Calculated properties

compound, space group, theory, highest polar LO phonon frequency [1/cm], experimental value
Ca₂ZnWO₆, C2/m, DFT (r2SCAN), 777, -
Mg₂SbO₂(AsO₄), Cmcm, DFT (r2SCAN), 989, -
In₄GeS₄, Pa3̄, DFT (r2SCAN), 330, -
Sr₃Mn₂TiO₉, P3̄m1, r²SCAN+U and HSE06, 801, -
CaFe₂F₁₀, Pc, r²SCAN+U and HSE06, 764, -
KSrAsO4·8H2O, I41md, DFT (r2SCAN), 3547, -
CaYAuTe₃, P2₁/m, r²SCAN and r²SCAN+rVV10, 201, -
LaP₅, P2₁/m, DFT (r2SCAN), 473, -
Gd2Cu(SO4)2(TeO3)2, P-1, r²SCAN and HSE06, 1249, -
Ba₃Pb₂(BO₃)₃Cl, C222₁, DFT (r2SCAN), 1314, -
CuFeSe2, P-42m, r²SCAN and PBEsol+U, 265, -
Al₂GeSe, I4̄2d, DFT (r2SCAN), 414, -
NbRhSn, F-43m, DFT (r2SCAN), 263, -
Ba₂SrAl₂P₄, C2/m, r²SCAN and r²SCAN+rVV10, 457, -
SiSe2, I-42d, r²SCAN and r²SCAN+rVV10, 467, -
Ca₂AlF₇, Pnma, DFT (r2SCAN), 705, -
double perovskite Ba₂InNbO₆, -, DFT (r2SCAN), 712, -
CH₅B₉Br₅Cs, P4/nmm, r²SCAN and r²SCAN+rVV10, 3254, -
Cs₃BAs₂, C2/c, r²SCAN and r²SCAN+rVV10, 1025, -
CaBi₂B₄O₁₀, P1̄, DFT (r2SCAN), 1497, -
AgBiMo₂O₈, I4̄, DFT (r2SCAN), 878, -
AuSiF6, P-1, r²SCAN and HSE06, 923, -
14H-SiC, -, DFT (r2SCAN), 978, "SiC (β, F-43m): zone-centre LO phonon = 976 cm⁻¹"
ScAuGe, F4̄3m, DFT (r2SCAN), 234, -
Ca₃SiO₅, P6₃mc, DFT (r2SCAN), 994, -
Ba₇In₂Se₆F₈, C2/m, DFT (r2SCAN), 315, -
HfGeS₃, Pnma, r²SCAN and r²SCAN+rVV10, 346, -
In₂GeTe₆, C2/c, r²SCAN and r²SCAN+rVV10, 242, -
Ba₃Pb₂(BO₃)₃Br, C222₁, DFT (r2SCAN), 1311, -
double perovskite NaCa₂IO₆, -, DFT (r2SCAN), 756, -
MgInAlTe₄, I4̄, r²SCAN and r²SCAN+rVV10, 341, -
AgCuAl₂O₄, P6̄m2, DFT (r2SCAN), 855, -